First-principles data

According to transition-state theory on r²SCAN+rVV10, the reaction O-H* + Ru(dmpd)2 → O-Ru(dmpd)* + Hdmpd (Ru(dmpd)2 = bis(2,4-dimethylpentadienyl)ruthenium) at a full inhibitor layer of acetic acid (bound by AcOH + OH* → C2H3O2* + H2O; 3.4 per nm²) on a-SiO2 (4.1 OH/nm²) (in-plane cell area 1.45 nm², pressure of the gas 10 Pa) (remark: not checked against measurements; from a constrained structure, not a true saddle; one patch of a glass that a learned potential made; the slab has a lower form; with estimated vibrations) has a Arrhenius activation energy of the reaction from the adsorbed state (250 °C) of 1.53 eV, a log10 of the prefactor of the reaction from the adsorbed state in s⁻¹ (250 °C) of 13.5, a log10 of the rate constant of the reaction from the adsorbed state in s⁻¹ (250 °C) of -1.2, a log10 of the reverse rate constant in s⁻¹ (250 °C) of 9.6 and a log10 of the reaction probability per collision (250 °C) of -13.7.